Calculated properties

We ran ωB97M-V//r2SCAN+rVV10 on the ligand transfer F* + AlCl(CH3)2 → CH3* + AlFCl(CH3), which hands CH3 to a top Al atom (originally bonded to 5 F) on non-crystalline AlF3 (1.39 nm² cell) (remark: r2SCAN+rVV10 missed its lab check on barriers; a higher saddle may lie on the way; one site of one small amorphous model; the barrier may be largely the molecule's release from another site) and found that its energy barrier from the adsorbed state is 1.31 eV, its transition state energy with respect to the separated reactants is -0.76 eV, its reverse activation barrier relative to the adsorbed products is 1.09 eV and its overall activation energy with desorption included, taken as the largest climb from any state to a later one is 1.97 eV.
When the Br-loss channel forming AlBrI⁻ in DEA to gaseous AlBr2I is calculated with B2GP-PLYP-D3(BJ)//ωB97X-D3(BJ) (remark: not checked against measurements), the minimum energy thermochemically required for the reaction at 0 K is 1.62 eV.
When interstitial Cl (Cl(i)) in hexagonal Ti5Si3 (titanium silicide) (space group P63/mcm, no. 193) is calculated with RPBE (remark: not checked against measurements), the formation energy relative to the most stable Cl site in the extreme Ti-rich limit, where a native defect has zero formation energy is 0.00 eV, the formation energy relative to the most stable Cl site in the extreme Si-rich limit, where a native defect has zero formation energy is 0.00 eV and the formation energy relative to the most stable Cl site, at the midpoint of the chemical potential range is 0.00 eV.
When the gas-phase dissociation ZnCl(NMe2) → Zn(NMe2) + Cl is calculated with ωB97M-V//ωB97X-D3(BJ) (remark: not checked against measurements), the energy required to break the bond at T = 0 K is 4.62 eV.
When H2O/Ru(0001) is calculated with optB88-vdW//rev-vdW-DF2 (remark: the same calculation in rev-vdW-DF2 missed its lab check), the E_ads (negative if bound) is -0.61 eV.
When *SiI → *I + *Si on TiSi2(111) (C54 phase, Si-terminated) is calculated with harmonic transition-state theory on RPBE//rev-vdW-DF2 (remark: the surface itself rearranges; the saddle is mainly another motion than the bond's breaking), the base-10 logarithm of the per-site reverse rate constant in s⁻¹ at 300 °C and unit coverages is 7.3.
When the band of the symmetric Si-Cl stretch of Cl bonded to Si (mixed with the Si-Si stretch of SiH bonded to two Cl and Si; one mode per cell) at the reacting site after the step SiH2Cl2(g) → SiHCl2* + H* (at the two atoms of one dimer (bare Si and bare Si)) on clean Si(001)-2×1 (2.4 nm² cell) is calculated with DFT (PBEsol) (remark: not checked against measurements; the product may have lower forms; rough, from few k-points), the in-plane infrared intensity Ix + Iy per cell is 0.3 km/mol.
We ran r2SCAN meta-GGA on a Zn atom (bonded to 3 O and 1 H; to 4 O without the defect; 1.87 Å from the defect) at an O vacancy holding one H (charge -1; as H on metal; the missing O was bonded to 1 In, 1 Ga and 1 Zn; nearest metals Ga at 1.9 Å, Zn at 1.9 Å, In at 2.2 Å, In at 3.5 Å and Ga at 3.5 Å) in amorphous In-Ga-Zn oxide (In:Ga:Zn = 2:1:2) (remark: not checked against measurements; a learned potential made the glass; it may ionize in a larger cell; metals trap two of the electrons, and in HSE06 such forms are almost never as stable as charge +1; without the cell's charged background, about 0.2 eV higher per unit of positive charge; with the core hole its sign may differ) and found that its Zn 1s binding energy shift without final-state effects, relative to the Zn average in the defect-free film is 0.70 eV and its initial-state chemical shift of the Zn 1s XPS binding energy from the same atom's defect-free value is 1.03 eV.
When [Fe(OH)(H2O)5]2+ (solvent: water) (octahedral, sextet) is calculated with B3LYP-D4/C-PCM with no outer waters, the bond distance d(O–H) for the H with the most positive atomic charge is 0.973 angstrom, the zero point energy EZP is 355.4 kJ mol⁻¹ and the Fe coordination number is 6.
We ran r2SCAN ΔSCF on r2SCAN+rVV10 geometries on a C atom (in CH3; bonded to 3 H, and to Si of the surface) of reacted SiMe3(NMe2) (split into C4H11NSi (on N and Si), H (on N) and CH3 (on Si)) on clean β-Si3N4(0001) surface (coverage 0.67 per nm²) (remark: its lab check passed, but had no case like this; the surface is metastable, as it has a lower form; other products may be lower) and found that its BE(C 1s) relative to E_vac of the surface prior to adsorption (single-line experimental calibration) is 289.12 eV.
When Sc on In's site in bixbyite In2O3 (space group Ia-3) (charge +1, spin 1/2, on the In site with 6 O at a mean 2.19 Å, about C1 symmetry, nucleus: In with 6 O at 2.13 to 2.30 Å, 4.87 Å from the atom with the most spin) is calculated with DD-PBE0 on HSE06 geometries, the quadrupolar coupling constant CQ of ¹¹⁵In is -96.9 MHz and the integrated spin magnetization in the atom's Voronoi volume is 0.000 electrons.
When interstitial H (H(i)) in cubic GaP (charge +1, no free-carrier scattering, 1e20 defects/cm³) is calculated with PBEsol (partly with r2SCAN force constants) + T-matrix and Boltzmann transport (remark: the same calculation in r2SCAN missed its lab check on dopants that give free carriers; the defect's scattering is probably a little low; rough, as an atom is too loosely held to be harmonic), the average phonon-defect scattering rate at 0.5 THz is 0.18 ns⁻¹, the average phonon-defect scattering rate at 1 THz is 6.8 ns⁻¹, the average phonon-defect scattering rate at 1.5 THz is 240 ns⁻¹, the average phonon-defect scattering rate at 2 THz is 64 ns⁻¹ and the average phonon-defect scattering rate at 3 THz is 41 ns⁻¹.
We ran PBEsol ΔSCF on HSE06 geometries on an O atom (bonded to 2 Si at 1.63 to 1.68 Å and 1 La at 2.80 Å; 1.4 Å into the amorphous SiO2 from the interface) in a stack of a-La2O3-coated a-SiO2 (remark: atoms' shifts narrowly missed their lab check; one small model of the interface; includes this model's interface dipole) and found that its O 1s XPS peak shift towards higher binding energy from the average position inside the amorphous La2O3 is 2.83 eV, its initial-state shift ΔEB of the O 1s level relative to its mean in the interior of the amorphous La2O3 is 1.25 eV and its screening contribution to the O 1s binding energy shift relative to the average in the amorphous La2O3 interior is 1.58 eV.
When the reaction AlMe2(OiPr) → AlMe(OiPr)* + Me* (AlMe2(OiPr) = isopropoxodimethylaluminium) on clean (110) surface of molybdenum (1.12 nm² cell) is calculated with r2SCAN+rVV10 (remark: this method missed its lab check on barriers; a higher saddle may lie on the way), the ETS relative to the separated reactants is -2.96 eV and the highest barrier measured from an on-path minimum is 0.09 eV.
We ran one-shot HSE06 on r2SCAN+rVV10 orbitals and geometries on an unsupported (110) slab of rutile TiO2 (space group P42/mnm) containing 4 cation layers (2×1 cell, with 4 HF taken up on each face per 38 Å² cell) (remark: not checked against measurements; some molecules are loosely bound and turn easily; sensitive to the arrangement of H) and found that its ΔIP vs. bare film (bulk VBM reference, mean of both surfaces) is 0.77 eV.
We ran transition-state theory on r2SCAN+rVV10 (no better than guessing on published processes) on the initial uptake of Mo(CO)6 after the inhibitor 1,3-dimethylimidazol-2-ylidene (100 Pa; a full layer wherever it stays) on pristine Mo(110) compared with an amorphous Si3N4 surface carrying 4.3 NH2 and 4.3 NH groups per nm² (precursor at 10 Pa) (remark: this method missed its lab check on sticking probabilities; first steps on ideal surfaces, not a film's selectivity; one patch of a glass that a learned potential made; the slab has a lower form; this approach missed its lab check on selectivity; uptake on Mo(110) may be too high) and found that its orders of magnitude by which uptake on Mo(110) is faster than on Si3N4 at 150 °C is -6.9, its orders of magnitude by which uptake on Mo(110) is faster than on Si3N4 at 250 °C is -6.2 and its orders of magnitude by which uptake on Mo(110) is faster than on Si3N4 at 350 °C is -5.8.